## Sc2O2Se (space group P63/mmc)
r2SCAN with spin–orbit coupling results
undoped Seebeck coefficient (a, 600 K): 260 μV/K
undoped Seebeck coefficient (c, 600 K): -828 μV/K

## C11H9CuIN3O (space group P-1)
r2SCAN with spin–orbit coupling results
remark: The undoped crystal's own electrons and holes change the coefficient by 10 μV/K or more up to 10¹⁹ per cm³ at 900 K, and the second set's often at heavier doping and lower temperature too. Those values, of which some even have their sign reversed, hang on the gap, and on giving electrons and holes the same relaxation time. r2SCAN usually makes a gap too narrow. HSE06 gives these bands a gap of 2.62 eV; The holes are so heavy that they may hop rather than move in bands, which the calculation assumes
undoped Seebeck coefficient (600 K): -1152 μV/K

## Mg2Ba2Sb3 (space group C2/m)
r2SCAN with spin–orbit coupling results
remark: The undoped crystal's own electrons and holes change the coefficient by 10 μV/K or more up to 10¹⁸ per cm³ at 600 K and up to 10¹⁹ at 900 K, and the second set's often at heavier doping and lower temperature too. Those values hang on the gap, and on giving electrons and holes the same relaxation time. r2SCAN usually makes a gap too narrow. HSE06 gives these bands a gap of 0.68 eV
undoped Seebeck coefficient (300 K): -11 μV/K

## SnAgLaTe3 (space group P21/m)
HSE06 with spin–orbit coupling results
undoped Seebeck coefficient (third, 900 K): -36 μV/K